We ran LDA on Sc substituting for Y in NaYF4 (R-3m) (1 in 4) and found that its energy of substitution is 0.84 eV.
When the Cd_Hg defect in monoclinic Hg2ZnTe3 (C2, No. 5) (substituted fraction x = 1/8) is calculated with r2SCAN+SOC (remark: doubtful: it includes the strain energy of another functional's geometry), the energy of substitution is -0.42 eV.
When the Ba_Rb defect in cubic ordered Cs0.75Rb0.25F (Pm-3m, No. 221) (substituted fraction x = 1/4) is calculated with BLYP (remark: doubtful: it includes the strain energy of another functional's geometry), the energy of substitution is 0.05 eV.
When the Ge_P defect (site 1 of 4) in rhombohedral ordered AlP0.8As0.2 (R3m, No. 160) (substituted fraction x = 1/12) is calculated with GGA-PBE (remark: doubtful), the energy of substitution is 2.34 eV.
When the Sb_Zr defect in trigonal ordered Hf0.5Zr0.5S2 (P-3m1, No. 164) (substituted fraction x = 1/4) is calculated with r2SCAN+rVV10 (remark: doubtful: it includes the strain energy of another functional's geometry), the energy of substitution is 5.15 eV.
When the As_C defect (4-fold site) in hexagonal InAl3C3 (P-6m2, No. 187) (substituted fraction x = 1/12) is calculated with LDA (remark: doubtful: it includes the strain energy of another functional's geometry), the energy of substitution is -1.26 eV.
When the Ta_Zr defect in trigonal Zr2TiN3 (P-3m1, No. 164) (substituted fraction x = 1/8) is calculated with r2SCAN+D3(BJ)+SOC (remark: doubtful: it includes the strain energy of another functional's geometry), the energy of substitution is 1.74 eV.
We ran GGA-PBEsol on the Cu_Zn defect in orthorhombic ordered Cd0.75Zn0.25S0.5Te0.5 (Cmm2, No. 35) (substituted fraction x = 1/4) and found that its energy of substitution is 1.31 eV.